DFT results

At the PBEsol level, HfZnNi in No. 107 (remark: without LO-TO splitting) shows a top zone-centre optical mode of 222 cm⁻¹.

According to HISS, K3RbAu2Sb2 in No. 6 has an electron band mass of 0.35 mₑ.

According to PET-MAD-S 1.6 (machine-learned potential), PbSi5C4Ge2 in No. 156 has a frequency of the lowest Γ-point optical mode (negative values denote imaginary frequencies) of 36.88 cm⁻¹.

According to LDA, SrNi2Zn3 in P6/mmm has a density of states N(E) averaged over approximately EF ± 0.2 eV of 0.529 states/eV per atom.

According to r²SCAN, FeNiP in No. 189 (+3.6% shear strain between [11-20] and [0001]) (remark: without LO-TO splitting) has a top zone-centre optical mode of 416 cm⁻¹.

According to r²SCAN, ordered Hf0.75Ti0.25Ir in No. 44 (-1% biaxial strain in the (100) plane) has a unit-cell edge length a of 6.092 Å, a unit-cell parameter b of 6.956 Å, a lattice parameter c of 6.241 Å, a volumetric mass density of 16.98 g/cm^3, a mean NN distance of 2.708 Å and a smallest first-neighbour distance of hafnium of 2.731 Å.

At the B3PW91 level, SrPdO3 in No. 12 (+1% biaxial strain in the (010) plane) shows a calculated electronic band gap of 3.3 eV.

According to PBEsol, LiNiTe2 in No. 166 has a frequency of the lowest Γ-point optical mode (negative values denote imaginary frequencies) of 88.59 cm⁻¹, a phonon contribution to the basal-plane electrical resistivity at 300 K of 31.22 μΩ·cm, a 300 K lattice-scattering resistivity along c of 46.28 μΩ·cm, an electron-phonon mass enhancement parameter λ of 0.676 and an electron MFP at 300 K of 3.494 nm.

According to LC-ωPBE, rutile (titanium dioxide) (+3.6% shear strain between [110] and [001]) has a calculated lowest direct band-gap energy E_dir of 8.755 eV. Experimentally, unstrained TiO2 (rutile, P42/mnm) has a smallest direct gap of 3.2 eV.

According to vdW-DF2, LaPtGa in No. 194 has a cell volume per atom of 25 Å^3/atom.

According to r²SCAN, stannite copper cadmium tin sulfide in No. 121 has a calculated electronic band gap of 0.3 eV. In the lab, it shows an optical gap of 1.37 eV.

According to PBEsol, Zr3SnO8 in No. 121 has a maximum zone-centre phonon frequency ω_max of the modelled cell of 692.1 cm⁻¹.